First-principles data

c-Si, Se$_\text{Si}$–V$_\text{Si}$ pair, charge 0, spin 1, about C3v symmetry, nucleus: Si with 4 Si at 2.35 to 2.37 Å, 2.37 Å from the atom with the most spin, mean of 6 alike / HSE (remark: the ground state is unsure) / net spin on the atom (in its Voronoi cell) 0.048 electrons / net s spin on the atom (in its PAW sphere) 0.003 electrons / net p spin on the atom (in its PAW sphere) 0.011 electrons / net d spin on the atom (in its PAW sphere) 0.003 electrons
amorphous InGaZnO4 (cooled at 3 K/ps), O atom (bonded to 1 Ga and 3 Zn; 3.10 Å from the defect) at an O vacancy holding one H (charge -1; as H on metal; the missing O was bonded to 2 Ga and 1 Zn; nearest metals Ga at 1.6 Å, Zn at 1.7 Å, Ga at 2.1 Å, Ga at 3.1 Å and Zn at 3.5 Å) / LAK on r2SCAN geometries (remark: such values missed their lab check; a learned potential made the glass; it may ionize in a larger cell; metals trap two of the electrons, and in HSE06 such forms are almost never as stable as charge +1; the sign means little, as η is near 1) / quadrupole coupling C_Q of ¹⁷O 1.73 MHz
free-standing (111) slab of polar orthorhombic (Pca21) ZrO$_2$ with 8 cation layers, polar axis c, in-plane lattice relaxed, with areas as cut, bare / r2SCAN+rVV10 (remark: not checked against measurements; the k-mesh can miss a band edge) / electron affinity (from the bulk band edge, polarization's positive face) 1.68 eV / electron affinity (from the bulk band edge, polarization's negative face) 4.39 eV
the reaction CH3CCH* → CH2CCH* + H* on Si-terminated PtSi(011) (axes b < a < c) / RPBE//rev-vdW-DF2 (remark: no saddle, as the path falls straight to the products) / energy of the proposed path's top above the adsorbed reactant 1.47 eV / energy of the proposed path's top relative to the gas-phase reactant -0.22 eV
asymmetrical 55° grain boundary (-11 7 4 1)/(-3 4 -1 -6) of hcp Ru / RPBE (remark: not checked against measurements) / grain boundary energy 2 J/m²
amorphous In-Ga-Zn oxide (In:Ga:Zn = 2:1:1), O atom (bonded to 2 In and 2 Zn; 2.84 Å from the defect) at interstitial H (charge -1; as H on metal; nearest metals Zn at 1.7 Å, In at 1.9 Å, In at 2.6 Å, Zn at 2.7 Å and In at 3.0 Å) / r²SCAN (remark: not checked against measurements; a learned potential made the glass; usually not the lowest form at this charge; without the cell's charged background, about 0.2 eV higher per unit of positive charge; with the core hole its sign may differ) / initial-state O 1s binding-energy shift (relative to its element's mean in the defect-free film) -0.02 eV / initial-state O 1s binding-energy shift (relative to the same atom without the defect) -0.11 eV
doubly H-occupied O vacancy in amorphous gallium zinc oxide (Ga/Zn = 1/2), mean over sites / HSE06 + transition-state theory with r2SCAN prefactors (remark: a learned potential made the glass; not checked against measurements) / log10 of the lowest-barrier hop's rate per second (charge 0, from two H on metals to one H on metal and a hydroxyl, at 100 °C) -6.2 / log10 of the lowest-barrier hop's rate per second (charge 0, from two H on metals to one H on metal and a hydroxyl, at 250 °C) -0.8 / log10 of the lowest-barrier hop's rate per second (charge 0, from two H on metals to one H on metal and a hydroxyl, at 400 °C) 2.3
β-Ga$_2$O$_3$, Ge$_\text{Ga}$–V$_\text{Ga}$ pair, charge -1, spin 1/2, on the Ga site with 4 O at a mean 1.84 Å and the Ga site with 4 O at a mean 1.84 Å, about Cs symmetry, nucleus: Ga with 6 O at 1.91 to 2.12 Å, 2.01 Å from the atom with the most spin / DD-PBE0 on HSE06 geometries (remark: this charge is never the stable one) / quadrupole coupling eQVzz/h of ⁶⁹Ga 11.5 MHz / net spin on the atom (in its Voronoi cell) -0.007 electrons
dissociative (e,2e) reaction of gas-phase H$_3$PO$_4$ leading to neutral HOPO$_2$OH and the H⁺ ion, parent molecule: phosphoric acid / CCSD(T)//ωB97X-D3(BJ) (remark: not checked against measurements) / thermochemical threshold energy at 0 K 18.51 eV
gas-phase reaction ZnClBr → ZnCl + Br / a collision-limit estimate on r2SCAN-D4//PBE0-D3(BJ) (remark: not checked against measurements) / log10 of an upper bound on the high-pressure rate constant in s⁻¹ (200 °C) -24.7 / log10 of an upper bound on the high-pressure rate constant in s⁻¹ (300 °C) -17.5 / log10 of an upper bound on the high-pressure rate constant in s⁻¹ (400 °C) -12.5
H$_2$O* on Al/Ir-terminated IrAl(110) / optB88-vdW//rev-vdW-DF2 (remark: the same calculation in rev-vdW-DF2 missed its lab check on binding energies) / harmonic free energy of adsorption at 10 Pa (200 °C) 0.47 eV / harmonic free energy of adsorption at 10 Pa (300 °C) 0.69 eV / harmonic free energy of adsorption at 10 Pa (400 °C) 0.90 eV
SiO$_2$ (space group P3$_1$21, no. 152), α-quartz structure, in tension along [2-1-10], other stresses relaxed / r²SCAN (remark: past the first instability in r2SCAN) / lowest phonon frequency (over a small supercell's wavevectors without the translations, negative if imaginary, at 35% tensile strain) -2.03 THz
the gas-phase reaction TiCl2(OH)2 → TiCl2(OH) + OH / a collision-limit estimate on ωB97M-V//PBE0-D3(BJ) (remark: not checked against measurements) / log10 of an upper bound on the high-pressure rate constant in s⁻¹ (200 °C) -27.2 / log10 of an upper bound on the high-pressure rate constant in s⁻¹ (300 °C) -19.4 / log10 of an upper bound on the high-pressure rate constant in s⁻¹ (400 °C) -13.9
amorphous mixed oxide of indium, gallium and zinc in the atomic proportions 1:1:4, Zn atom (neighbours O at 1.98, 1.98 and 1.99 Å; nearest metal Ga at 2.90 Å; 1.92 Å from the defect) at an O vacancy holding one H (charge 0; as H on metal; the missing O was bonded to 1 Ga and 2 Zn; nearest metals Ga at 1.8 Å, Zn at 1.9 Å, Zn at 2.1 Å, Zn at 3.2 Å and Zn at 3.2 Å) / HSE06 on r2SCAN geometries (remark: a learned potential made the glass; this form is never the stable one in HSE06) / net s spin on the atom (in its PAW sphere) 0.026 electrons / net p spin on the atom (in its PAW sphere) 0.030 electrons / net d spin on the atom (in its PAW sphere) 0.011 electrons
Co in place of one Al atom 2.4 Å below the Al(111) surface / RPBE on rescaled rev-vdW-DF2 geometries (remark: the same calculation in rev-vdW-DF2 missed its lab check on pure metals; a lower magnetic state may have been missed) / substitution energy (Co taken from ferromagnetic solid Co, Al returned to solid Al) -0.43 eV
the reaction O3* → O2* + O* on Ni(111) / harmonic transition-state theory on r2SCAN+rVV10//rev-vdW-DF2 (remark: the same calculation in rev-vdW-DF2 missed its lab check on barriers; a stray imaginary mode, so a lower structure may lie near; it probably has a faster way to split; no saddle, as the path falls straight to the products) / log10 of the forward rate constant in s⁻¹ (200 °C) 5.8 / log10 of the forward rate constant in s⁻¹ (300 °C) 6.9 / log10 of the forward rate constant in s⁻¹ (400 °C) 7.8
gaseous Ti(OH), name: hydroxotitanium / ωB97X-D3(BJ) (remark: a ground state's spin is unsure) / Ti-O distance 1.845 Å
4H-SiC (space group P6$_3$mc, no. 186), point defect Mg$_\text{Si}$, 4H polytype, charge 0, spin 1, on the quasi-cubic site of Si, about Cs symmetry, nucleus: C with 3 Si at 1.85 to 1.86 Å and 1 Mg at 2.15 Å, with the most spin / PBEsol on HSE06 geometries / isotropic ¹³C hyperfine coupling a 11.4 MHz / axial ¹³C hyperfine coupling b (A∥ = a + 2b) 15.7 MHz / net spin on the atom (in its Voronoi cell) 0.346 electrons
rearrangement of the cyclic adsorbate C(CH)CCHCHCH to adsorbed CHCCHCHCHC on the silicon-terminated (011) facet of IrSi in the b < a < c setting / harmonic transition-state theory on rev-vdW-DF2 (remark: this method missed its lab check on barriers; a much lower path may exist) / log10 of the forward rate constant in s⁻¹ (200 °C) -3.4 / log10 of the forward rate constant in s⁻¹ (300 °C) -0.7 / log10 of the forward rate constant in s⁻¹ (400 °C) 1.3 / log10 of the backward rate constant in s⁻¹ (300 °C) 7.3
gas-phase oxidative-addition pathway from RhCl(PF3) + SiH4 to RhH(SiH3)Cl(PF3) / r2SCAN-D4//ωB97X-D3(BJ) (remark: the same calculation in ωB97M-V missed its lab check on activation energies) / transition-state enthalpy at 298 K (relative to the separated reactants, triplet path, step 2 of 2) -5.9 kJ/mol
two-atom system of uncharged Nb and Sn in free space, lowest electronic state found, relative to the separate atoms / scalar-relativistic ωB97M-V (remark: not checked against measurements) / interaction energy (0.35 Å apart) 8167.3 eV / interaction energy (0.4 Å apart) 5602.4 eV / interaction energy (0.45 Å apart) 3995.6 eV / interaction energy (0.5 Å apart) 2956.4 eV / interaction energy (0.6 Å apart) 1705.9 eV / interaction energy (0.7 Å apart) 1003.2 eV
monoclinic (P21/c) HfO2 with Si on 6.25% of the cation sites and Ce on 6.25% of the cation sites, stress-free, one quasi-random Hf28Si2Ce2O64 cell / GGA-PBEsol / mean static permittivity (at fixed strain) 18.8 / lowest principal static permittivity (at fixed strain) 16.4 / middle principal static permittivity (at fixed strain) 18.7 / highest principal static permittivity (at fixed strain) 21.3
Ti–O bond cleavage in Ti(OH)$_3$-OTi(OH)$_3$ (a cluster model of TiO$_2$) by F⁻ in aqueous solution, 3 further explicit waters, etchant at 1 mol/L, a path on which the metal first binds the new group / B3LYP-D4/C-PCM (remark: this method missed its lab check; the metal has fewer neighbors than in many solids, so may react far more easily than its film; the metal may hold too few waters; ωB97M-V's barriers on metals are below measured ones; forms with a further bridge, which can be much lower, were left out) / Gibbs energy rise at 25 °C (between the two points that set ωB97M-V's barrier) 46.7 kJ/mol
gaseous BiBr⁻, doublet, anion of: bismuth monobromide / ωB97X-D3(BJ) / Hirshfeld charge on the Bi atom -0.56 e / Hirshfeld charge on the Br atom -0.44 e / Hirshfeld spin population on the Bi atom 0.95 / Hirshfeld spin population on the Br atom 0.05
(2×4) mixed-dimer phase of the bare InP(001) surface, reaction In(CH3)3(g) → In(CH3)2* + CH3* (dissociative adsorption; In(CH3)2 goes to the P atom and CH3 to the In atom) at the two atoms of one dimer (bare In and bare P), 2.77 nm² cell / r2SCAN+rVV10 (remark: not checked against measurements) / adsorption energy before reaction (negative if bound) -0.95 eV / reaction energy (from the separated reactants to the product) -1.38 eV
monoclinic (P21/c) Hf0.5Zr0.5O2 with Er on 6.25% of the cation sites and compensating vacancies on 1.56% of the O sites, clamped to the polar phase's (001) plane at +2% biaxial strain, in its own lowest orientation, one quasi-random Hf15Zr15Er2O63 cell / r2SCAN+rVV10 / density 7.944 g/cm³ / effective polar phonon frequency 345 cm-1
gas-phase reaction TiCp(OMe)3 + H2 → TiH(OMe)3 + CpH / ωB97M-V//PBE0-D3(BJ) (remark: not checked against measurements) / reaction enthalpy at 298 K 127.9 kJ/mol / Gibbs energy of reaction at 298 K and 1 bar 107 kJ/mol / Gibbs energy of reaction at 500 K and 1 bar 94 kJ/mol / Gibbs energy of reaction at 700 K and 1 bar 83 kJ/mol
HfZrO$_4$ (space group P2$_1$, no. 4), point defect W$_\text{Hf}$, an ordered alloy / r²SCAN / Bader charge of the W atom (defect charge -4) 1.07 e
amorphous HfO$_2$ surface with an OH density of 6.7 nm⁻², reaction [C4H9S]* + HfCp(NMe2)3 → NMe2* + [C4H9S]Hf(C5H5)(NMe2)2 (HfCp(NMe2)3 = (cyclopentadienyl)tris(dimethylamido)hafnium) at a full inhibitor layer of butanethiol (bound by BuSH + OH* → C4H9S* + H2O; 3.3 per nm²), 1.19 nm² cell / optB88-vdW//r2SCAN+rVV10 (remark: not checked against measurements; one patch of a glass that a learned potential made) / reaction energy (from the separated reactants to the adsorbed products) -0.58 eV / reaction energy (from the separated reactants to the separated products) 0.08 eV
the gas-phase dissociation AlCl2(NCO)⁻ → AlCl(NCO) + Cl⁻ / ωB97M-V//ωB97X-D3(BJ) (remark: not checked against measurements) / dissociation energy at 0 K 2.78 eV
AlCpCl2 adsorbed on Al-terminated γ-TiAl(110) / r2SCAN+rVV10//rev-vdW-DF2 (remark: the same calculation in rev-vdW-DF2 missed its lab check on binding energies; the slab's lower magnetic state isn't used) / harmonic free energy of adsorption at 10 Pa (200 °C) -0.67 eV / harmonic free energy of adsorption at 10 Pa (300 °C) -0.40 eV / harmonic free energy of adsorption at 10 Pa (400 °C) -0.13 eV
gas-phase dissociative ionization e⁻ + TeH(OMe) → TeH + OCH3⁺ (rearranged) + 2 e⁻ / B2GP-PLYP-D3(BJ)//ωB97X-D3(BJ) (remark: not checked against measurements) / thermochemical threshold energy at 0 K 9.17 eV